PBEsol+SOC gives TaNb₂W₂Mo (space group Cmmm) a density of electronic states g(E) within roughly 0.2 eV on either side of the Fermi level of 0.677 states/eV per atom. r2SCAN predicts that CrFe₂Pd₂ (space group I4/mmm) (under an applied pressure of 4.5 GPa) (remark: doubtful) has a density of electronic states g(E) within roughly 0.2 eV on either side of the Fermi level of 0.609 states/eV per atom, a spin polarization near the Fermi level of -36.72 % and a maximum local spin moment of 3.120 μB. HSE06 gives LaZrGe (space group P4/nmm) a density of electronic states g(E) within roughly 0.2 eV on either side of the Fermi level of 0.894 states/eV per atom. HISS predicts that Eu2Cu2SiGe (space group P-6m2) (remark: doubtful: it relaxed to a cell whose proportions differ from the given one's by over 8%) has a density of electronic states g(E) within roughly 0.2 eV on either side of the Fermi level of 0.430 states/eV per atom, a spin polarization near the Fermi level of -5.07 % and a maximum local spin moment of 6.956 μB. PBEsol+SOC gives V₂MoFe (space group Fm3̄m) a density of electronic states g(E) within roughly 0.2 eV on either side of the Fermi level of 0.589 states/eV per atom. LDA predicts that YAu₂Zn₃ (space group P6/mmm) has a density of electronic states g(E) within roughly 0.2 eV on either side of the Fermi level of 0.409 states/eV per atom. TM predicts that cobalt monoboride (space group Pnma) (-1.5% (010) biaxial strain) has a density of electronic states g(E) within roughly 0.2 eV on either side of the Fermi level of 0.183 states/eV per atom, an E_strained − E_unstrained of 5.858 meV/atom and an average in-plane stress (tensile positive) of -8.461 GPa. LDA gives Pb2MnO3 (space group Immm) (remark: not the ground state) a density of electronic states g(E) within roughly 0.2 eV on either side of the Fermi level of 0.223 states/eV per atom, a spin polarization near the Fermi level of -6.52 % and a maximum local spin moment of 3.139 μB. r2SCAN predicts that La6Cu3Ni (space group Amm2) (+1% uniaxial strain along [010]) has a density of electronic states g(E) within roughly 0.2 eV on either side of the Fermi level of 0.965 states/eV per atom, an E_strained − E_unstrained of 0.364 meV/atom and a σ (uniaxial, tension positive) of 0.453 GPa. LDA predicts that PdPt₂Pb₂ (space group R3̄m) has a density of electronic states g(E) within roughly 0.2 eV on either side of the Fermi level of 0.594 states/eV per atom. HISS gives PdAu₂Zn₂ (space group R3̄m) (-1.5% (0001) biaxial strain) a density of electronic states g(E) within roughly 0.2 eV on either side of the Fermi level of 0.160 states/eV per atom, an E_strained − E_unstrained of 5.443 meV/atom and an average in-plane stress (tensile positive) of -3.700 GPa. r2SCAN-L gives Ni5Sn (space group Cmmm) a density of electronic states g(E) within roughly 0.2 eV on either side of the Fermi level of 1.145 states/eV per atom, a spin polarization near the Fermi level of -49.14 % and a maximum local spin moment of 0.324 μB. TM gives TiHfSSe3 (space group P3m1) (at 1 GPa) a density of electronic states g(E) within roughly 0.2 eV on either side of the Fermi level of 0.137 states/eV per atom. r2SCAN gives BaLaPt₄ (space group F4̄3m) a density of electronic states g(E) within roughly 0.2 eV on either side of the Fermi level of 0.658 states/eV per atom, a polarization-averaged intraband plasma energy of 4.154 eV and a ρ0λ averaged over transport directions of 12.38 10⁻¹⁶ Ω m². r2SCAN+SOC gives Y₄Hg₃Zn (space group P4/mmm) (under an applied pressure of 8 GPa) a density of electronic states g(E) within roughly 0.2 eV on either side of the Fermi level of 0.745 states/eV per atom. N12 predicts that TaHf₂Mo₃Al₂ (space group C2) has a density of electronic states g(E) within roughly 0.2 eV on either side of the Fermi level of 1.159 states/eV per atom. PBEsol predicts that LaCaSi₄ (space group I4̄m2) (using the SrCaSi₄ cell parameters) has a density of electronic states g(E) within roughly 0.2 eV on either side of the Fermi level of 0.404 states/eV per atom, a polarization-averaged intraband plasma energy of 4.151 eV, a ħω_p,ab of 4.562 eV, an intraband plasma energy for polarisation parallel to the c axis of 3.174 eV, a ρ0λ averaged over transport directions of 17.83 10⁻¹⁶ Ω m² and an in-plane ρλ product of 15.76 10⁻¹⁶ Ω m². WC predicts that PdPtGe (space group F4̄3m) has a density of electronic states g(E) within roughly 0.2 eV on either side of the Fermi level of 0.506 states/eV per atom and a Fermi velocity averaged over the Fermi surface of 5.858 10⁵ m/s. PBEsol gives IrS2 (space group P42/mnm) a density of electronic states g(E) within roughly 0.2 eV on either side of the Fermi level of 0.918 states/eV per atom. TM predicts that ZrAgIn₂ (space group P4/mmm) has a density of electronic states g(E) within roughly 0.2 eV on either side of the Fermi level of 0.373 states/eV per atom and a Fermi velocity averaged over the Fermi surface of 5.889 10⁵ m/s. r2SCAN+D3(BJ) gives Ti2CuAl3 (space group R-3m) (+1.5% biaxial strain in the (11-20) plane) a density of electronic states g(E) within roughly 0.2 eV on either side of the Fermi level of 0.465 states/eV per atom, a spin polarization near the Fermi level of -40.67 %, a maximum local spin moment of 0.812 μB, an E_strained − E_unstrained of 6.200 meV/atom and an average in-plane stress (tensile positive) of 4.347 GPa. LDA gives NiGaSb (space group R3̄m) a density of electronic states g(E) within roughly 0.2 eV on either side of the Fermi level of 0.427 states/eV per atom. LDA gives RuPtO₄ (space group Cmmm) a density of electronic states g(E) within roughly 0.2 eV on either side of the Fermi level of 0.636 states/eV per atom. HSE06 predicts that CaLaPdAg (space group Amm2) has a density of electronic states g(E) within roughly 0.2 eV on either side of the Fermi level of 0.565 states/eV per atom and a Fermi velocity averaged over the Fermi surface of 4.559 10⁵ m/s.